crystal  symmetry  case  method  remark  result
Zn₂SiO₄  I-42d, #122  O interstitial (Oᵢ)  r2SCAN with HSE06 band edges  further charges may be stable  (0/+1) defect level above the top of the valence band 1.38 eV; (0/+1) defect level below the bottom of the conduction band 3.36 eV; (-2/0) defect level above the top of the valence band 3.23 eV; (-2/0) defect level below the bottom of the conduction band 1.50 eV
CdI2-type MgI₂(0001) surface  P-3m1, #164  top layer I, then Mg, from the bulk band edges  r2SCAN+rVV10  -  electron affinity (EA) 2.55 eV
CaTe2O5  P21/c  (010) surface, ending in O (out of TeO) over Ca, Te, Te (out of TeO) and O  r²SCAN  -  shift of the outer O atoms toward the vacuum, relative to the slab midplane 0.01 Å
Y₄P₃  R-3m, #166  -  r2SCAN+rVV10  -  calculated monolayer band gap 0.00 eV
cubic diamond (C)  -  Ge-Mg pair (Ge_C–Mg_C)  HSE  -  (0/+1) defect level above the top of the valence band 0.47 eV; (0/+1) defect level below the bottom of the conduction band 4.83 eV; (-1/0) defect level above the top of the valence band 4.53 eV; (-1/0) defect level below the bottom of the conduction band 0.77 eV; (-2/-1) defect level above the top of the valence band 4.88 eV; (-2/-1) defect level below the bottom of the conduction band 0.42 eV
CaSr₄O₅  I4/m, #87  Li on the Ca site (Li_Ca)  r2SCAN with HSE06 band edges  further charges may be stable  PL FWHM (300 K, electron capture, initial charge 0) 0.55 eV
Mo₃Te₄  R-3, #148  single Mo ↔ Te site swap, charge: 0  r²SCAN  ends as another defect, in which an exchanged atom lies far from the site that it was given  site-exchange energy for two neighboring atoms 4.86 eV
ZnTe  -  Al-Al pair (Al_Zn–Al_Zn)  HSE  shallow levels aren't counted  maximum stable defect charge q 2 e; q_min (most negative stable charge) 0 e